{"compound": "substitutional Co at a site 2.2 Å below the Ir(111) surface", "method": "rev-vdW-DF2", "remark": "this method missed its lab check on pure metals; its moment differs between functionals, so its structure may too", "substitution energy relative to bulk Ir and ferromagnetic bulk Co [eV]": -0.02, "energy change on moving the impurity to this site from an equivalent site 4.4 Å below the surface [eV]": -0.22}